DFT results

hydroxylated bixbyite In₂O₃(111) surface with 3.4 bridging OH groups per nm², Ga atom (in C2H6Ga; bonded to 2 C, and to 2 O of the surface) of the adsorbed product of the step O-H* + GaMe3 → O-GaMe2* + CH4, surface coverage 0.56 nm⁻² by r2SCAN on r2SCAN+rVV10 geometries (remark: the product may have lower forms) => ground-state partial charge on Ga from Bader analysis 1.49 e, Bader charge on Ga in the core-hole state, including the charge of the hole 1.80 e, Bader electron gain ΔN of the adsorbate in response to core ionization (overestimates the transferred charge) 0.27
wurtzite GaN (P63mc), Ca on Ga's site next to a vacancy of N, charge +2, atom: Ga with 3 N at 1.86 to 1.87 Å, 2.4 Å from the defect by r²SCAN (remark: the vacancy's electrons may be shared out unevenly) => ground-state q_Bader(Ga) 1.43 e, change in Ga Bader charge relative to the perfect crystal -0.18 e
clean In₀.₅Ga₀.₅As(110) slab, Ga atom (in C2H6Ga; bonded to 2 C, and to As of the surface) of reacted GaMe3 (split into C2H6Ga (on As) and CH3 (on Ga)), surface coverage 0.69 nm⁻² by r2SCAN on r2SCAN+rVV10 geometries (remark: the alloy is an ordered stand-in; other products may be lower) => ground-state partial charge on Ga from Bader analysis 1.08 e, Bader charge on Ga in the core-hole state, including the charge of the hole 1.15 e, Bader electron gain ΔN of the adsorbate in response to core ionization (overestimates the transferred charge) 0.59
MgO with a hydroxylated (111) face carrying bridging OH at an areal density of 13.1 nm⁻², Ga atom (bonded to 3 C, and to O of the surface) of intact adsorbed GaMe3, surface coverage 1.09 nm⁻² by r2SCAN on r2SCAN+rVV10 geometries => ground-state partial charge on Ga from Bader analysis 1.37 e, Bader charge on Ga in the core-hole state, including the charge of the hole 1.65 e, Bader electron gain ΔN of the adsorbate in response to core ionization (overestimates the transferred charge) 0.15
diamond-cubic Ge (Fd-3m), C on Ge's site next to Ga on Ge's site, at the measured lattice, charge -1, atom: Ga with 1 C at 2.09 Å and 3 Ge at 2.49 Å, part of the defect by r²SCAN => ground-state q_Bader(Ga) 0.62 e
bare (110)-oriented tantalum surface, Ga atom (in C2H5Ga; bonded to C, and to 3 Ta of the surface) of reacted GaEt3 (split into C2H5Ga (on Ta), C2H5 (on Ta), C2H4 (on Ta) and H (on Ta)), surface coverage 0.81 nm⁻² by r2SCAN on r2SCAN+rVV10 geometries (remark: other products may be lower) => ground-state partial charge on Ga from Bader analysis 0.05 e, Bader charge on Ga in the core-hole state, including the charge of the hole -0.23 e, Bader electron gain ΔN of the adsorbate in response to core ionization (overestimates the transferred charge) 1.21
Ga atom dissolved interstitially in amorphous NbN, seeded in the largest open-volume sites and relaxed, site-averaged by r²SCAN (remark: a learned potential made the glass) => net Bader charge on Ga in the relaxed resting position 0.04 e, atomic volume of Ga at its relaxed site from Bader analysis 16.0 Å³, Ga magmom, relaxed site 0 μB, relaxed NN distance around Ga 2.11 Å
Ga at an Hf site in a-Hf₄₁Si₁₁N₄₈, site average by r²SCAN (remark: a learned potential made the glass) => Q_B(Ga) 1.03 e, V_B(Ga) 12.8 Å³, m_Ga 0 μB, d_NN of Ga 1.97 Å
zinc-blende gallium arsenide, arsenic–silicon complex (AsGa–SiGa), charge +1, atom: Ga with 4 As at 2.43 to 2.49 Å, 4.0 Å from the defect by r²SCAN => ground-state q_Bader(Ga) 0.67 e, change in Ga Bader charge relative to the perfect crystal 0.00 e
hexagonal titanium aluminum carbide Ti₂AlC (P6₃/mmc), gallium at an interstitial site (Gaᵢ) by r²SCAN => net Bader charge of gallium -2.17 e, Ga site moment, m(Ga) 0 μB, relaxation volume ΔV_rel 10.5 Å³, minimum Ga-Al distance 2.36 Å, minimum Ga-Ti distance 2.84 Å
α-alumina, gallium–lanthanum complex (GaAl–LaAl), charge -2, atom: Ga with 6 O at 2.06 to 2.51 Å, part of the defect by r²SCAN => ground-state q_Bader(Ga) 0.81 e
orthorhombic Ni₂Si (dinickel silicide) (Pnma), interstitial gallium diffusion, lattice constants ordered as b < a < c by r²SCAN => net atomic charge of Ga from Bader analysis, lowest-energy state 0.45 e, m_Ga, lowest-energy state 0 μB, defect-induced volume change upon relaxation, lowest-energy state 20.5 Å³, shortest Ga-Ni distance in the lowest-energy state 2.34 Å, shortest Ga-Si distance in the lowest-energy state 2.64 Å
bare β-Ga₂O₃ (010) surface, surface Ga atom (bonded to 3 O, and to N of the adsorbate; level with the adsorbate-free surface's top heavy atom; Ga-O 1.78 to 1.88 Å, Ga-adsorbate N 2.05 Å) beside reacted SiMe2(NMe2)2 (split into C4H12NSi (on Ga and O) and C2H6N (on Ga)), surface coverage 0.73 nm⁻² by r2SCAN on r2SCAN+rVV10 geometries (remark: the surface is metastable, as it has a lower form; other products may be lower) => ground-state partial charge on Ga from Bader analysis 1.83 e, Bader charge on Ga in the core-hole state, including the charge of the hole 2.19 e
an extra Ga atom in amorphous Ir45Ta55, relaxed from the largest voids, mean over sites by r²SCAN (remark: a learned potential made the glass) => q_Bader(Ga) at the lowest-barrier saddle point -0.15 e, QTAIM atomic volume of Ga at the saddle point of the hop with the smallest migration barrier 13.7 Å³, magnetic moment of Ga at the easiest hop's saddle 0 μB, distance from Ga to its nearest atom at the easiest hop's saddle 2.40 Å